First-principles data

wurtzite gallium nitride in P63mc, Li_{i}–Fe_{Ga}, charge +1, spin 5/2, about Cs symmetry, nucleus: Ga with 4 N at 1.94 to 1.95 Å, 3.2 Å from the atom with the most spin, mean of 2 alike | r2SCAN on HSE06 geometries | quadrupole coupling eQVzz/h of ⁶⁹Ga: -2.67 MHz | net spin on the atom (in its Voronoi cell): 0.011 electrons